Simulation summary

Formula; Symmetry; Case; Functional; Remark; Result
SbSiTe₃; #148; freestanding sheet, 4-layer; vdW-DF2; -; electron affinity χ 4.1 eV
CaK₂O₄Sn; #10; S on the O site (next to 1 Ca and 2 Sn), 1/16 substitution; BLYP; doubtful: it includes the strain energy of another functional's geometry; substitution energy 2.5 eV
thallium gallium selenide; #140; (100) surface, 15.9 Å thick; MS1; doubtful: it includes the strain energy of another functional's geometry; surface energy γ 0.1 J/m2
Al₃Au₂Hf₃Rh; #189; (101̄0) surface, 5.8 Å thick; r²SCAN; -; electron work function 3.6 eV
Co₅Nb; #216; -; GGA-PBEsol; -; "density of states N(E) averaged over approximately EF ± 0.4 eV 1.406 states/eV per atom; spin polarization near the Fermi level -59.07 %; maximum site-projected spin moment 1.567 Bohr magnetons"
Ru₄ScSn₆; #121; (001) surface, 4.9 Å thick; r²SCAN; -; electron work function 4.6 eV
Al₃Cu₂Mo; #44; -; r²SCAN; -; computed VBM–CBM gap 0.0 eV
CInTiV; #164; -; r²SCAN+rVV10; -; density of states N(E) averaged over approximately EF ± 0.4 eV 0.511 states/eV per atom
As₃Ni₄PYb₂; #38; -; HISS; -; "density of states N(E) averaged over approximately EF ± 0.4 eV 0.309 states/eV per atom; energy of mixing ΔE_mix (reference states: YbNi₂P₂ and YbNi₂As₂, both in space group I4/mmm) -0.575 meV per atom"
MoNb₂Ru; #123; neutral Mo-on-Ru antisite defect, 32 atoms/cell; r²SCAN+SOC; -; density of states N(E) averaged over approximately EF ± 0.4 eV 0.472 states/eV per atom
Al₂BInN₄; #111; neutral N monovacancy, 32-atom supercell, elemental reference states; SevenNet-0+D3(BJ) (machine-learned potential); -; E_form 2.0 eV
ordered Ta₀.₅Nb₀.₅W; #225; -; r²SCAN+SOC; -; cell volume per atom 17 A^3/atom